## hydroxylated m-HfO2(001) at a bridging OH coverage of 7.6 nm⁻², surface Hf atom (bonded to 6 O, and to N of the adsorbate; 1.1 Å below the adsorbate-free surface's top heavy atom) beside intact adsorbed N2H4, at a coverage of 0.95/nm²
PBEsol ΔSCF on r2SCAN+rVV10 geometries results
remark: its lab check passed, but had no case like this; its calibration, in a metal, may not carry over; less sure for a transition metal in a compound
core-level Hf 4f7/2 binding energy (from the vacuum level of the adsorbate-free surface, calibrated to one measured line): 20.99 eV